Ga-Zn-O in the amorphous phase (Ga:Zn at. ratio 1:1), O atom (bonded to 1 Ga and 3 Zn; 3.62 Å from the defect) at an O vacancy holding one H (charge +1; as H on metal; the missing O was bonded to 2 Ga and 1 Zn; nearest metals Zn at 1.9 Å, Ga at 2.0 Å, Ga at 3.1 Å, Zn at 3.3 Å and Zn at 3.5 Å) by HSE06 on r²SCAN geometries (remark: such values missed their lab check; a learned potential made the glass) → ¹⁷O QCC (C_Q) 4.66 MHz
amorphous In-Ga-Zn oxide (In:Ga:Zn = 1:1:2), Ga atom (neighbours O at 1.82, 1.83, 1.85 and 1.85 Å; nearest metal Zn at 2.99 Å), defect-free, quenched sample 8 by r²SCAN ΔSCF (remark: not checked against measurements; a learned potential made the glass) → core-electron binding energy shift ΔCEBE of Ga 2p from the Ga mean in the defect-free film -0.27 eV
bixbyite In2O3 (Ia-3), Te on O's site, net spin 1 μB at charge +3 and 0 μB at charge +2, in a metastable form at charge +3 by HISS (remark: it has rearranged away from the named sites; one charge is never the lowest (negative U)) → mass-weighted displacement ΔQ between charge states +3 and +2 9.80 amu^½ Å, maximum displacement of any atom between the q = +3 and q = +2 geometries 0.65 Å
indium aluminum arsenide InAl₃As₄ (P4̄3m, #215), Moᵢ defect, alloy with ordered site occupancies by DFT (r2SCAN) → Q_Bader(Mo), q = +3 0.69 e, Q_Bader(Mo), q = +2 0.36 e, Q_Bader(Mo), q = +1 0.01 e, Q_Bader(Mo), q = 0 -0.28 e
surface-hydroxylated anatase TiO₂(001) (4.7 OH_t/nm²), O atom (in C2H3O2; bonded to C, and to Ti of the surface) of the adsorbed product of the step OH* + AcOH → OAc* + H2O, adsorbate coverage of 0.78 per nm² by PBEsol ΔSCF on r²SCAN+rVV10 geometries (remark: not checked against measurements; the real surface's full reconstruction is left out; the product may have lower forms) → O 1s binding energy shift relative to O bonded to C in gas-phase AcOH -0.85 eV
silicon vacancy near the interface between SiO₂ and Si(001) in model 3, interface 1, 4.9 Å deep in Si, site with Si coordination number 4, μ_e at the VBM of Si, Si as the atomic reservoir by hybrid DFT (HSE06) (remark: one site in one model; not checked against measurements) → formation energy, charge state +2 3.83 eV, formation energy, charge state +1 3.59 eV, formation energy, charge state -2 5.19 eV
[Cu(C₃H₄N₂)₂(OH)(H₂O)₂]⁺ in aqueous solution, square pyramidal, doublet, ligand bound by 2 ring N, protonated at ring N ×2; ligand, in any protonation state: pyrazole by B3LYP-D4/C-PCM with no outer waters → bond length r(O-H) at the H bearing the most positive charge 0.972 Å, zero-point energy (ZPE) 546.0 kJ mol⁻¹, coordination number of copper 5
tungsten carbide W₂C (P3̄1m, #162), vacancy-mediated migration of Ge, W-site substitutional–vacancy pair, vacancy also on the W site by optB86b-vdW on r²SCAN geometries (remark: not checked against measurements) → solute–vacancy binding energy (positive = attractive) 1.33 eV